According to DFT-r2SCAN, a (10-10) slab of VMoN2 in P-3m1 (d_slab = 7.3 Å) has a density of states N(E) averaged over approximately EF ± 0.2 eV of 0.636 states/eV per atom.
According to DFT-PBEsol, a (100) slab of RuCoSi2 in P2_1 (d_slab = 4.6 Å) has a density of states N(E) averaged over approximately EF ± 0.2 eV of 0.937 states/eV per atom.
At the DFT-r2SCAN level, ZrTi2N3 in Immm shows a density of states N(E) averaged over approximately EF ± 0.2 eV of 0.413 states/eV per atom.
According to DFT-PBEsol, CuInSTe in R3m has a density of states N(E) averaged over approximately EF ± 0.2 eV of 0.283 states/eV per atom, a mean Fermi velocity ⟨vF⟩ of 3.508 10⁵ m/s, a Hill-averaged shear modulus GH of 13.66 GPa, a Hill-averaged Young's modulus of 37.95 GPa, an elastic stiffness constant C11 of 77.64 GPa and an elastic stiffness constant C12 of 55.60 GPa.
According to optB88-vdW, a (100) slab of D022 niobium trialuminide (d_slab = 7.6 Å) has a density of states N(E) averaged over approximately EF ± 0.2 eV of 0.626 states/eV per atom.
According to DFT-PBEsol, the (10-11) surface of Ta2VN3 in P-62m (9.6 Å film) has a density of states N(E) averaged over approximately EF ± 0.2 eV of 0.411 states/eV per atom.
At the DFT-PBE level, a (110) slab of LiCaMg2 in P4/mmm (d_slab = 10.2 Å) (remark: doubtful) shows a density of states N(E) averaged over approximately EF ± 0.2 eV of 0.817 states/eV per atom.
At the DFT-r2SCAN level, a (010) slab of ZrTaN2 in C2/m (d_slab = 6.1 Å) shows a density of states N(E) averaged over approximately EF ± 0.2 eV of 0.438 states/eV per atom.
According to DFT-PBEsol, a (11-20) slab of CuAl2SiN4 in P-6m2 (d_slab = 4.7 Å) has a density of states N(E) averaged over approximately EF ± 0.2 eV of 0.301 states/eV per atom.
At the RPBE level, a (100) slab of Ti2AlAs in Imm2 (d_slab = 6.9 Å) shows a density of states N(E) averaged over approximately EF ± 0.2 eV of 0.973 states/eV per atom.
At the DFT-PBEsol level, a (100) slab of orthorhombic TaNi3 (d_slab = 6.4 Å) shows a density of states N(E) averaged over approximately EF ± 0.2 eV of 0.471 states/eV per atom.
According to DFT-PBEsol, a (100) slab of Ni2GeSi in Pmn2_1 (d_slab = 5.1 Å) has a density of states N(E) averaged over approximately EF ± 0.2 eV of 0.441 states/eV per atom.